Computed values

Formula & Space group & Functional & Calculated electronic band gap [eV] \\
\hline
ordered GeS$_{0.2}$Te$_{0.8}$ & #12 & optB88-vdW & 0.31 \\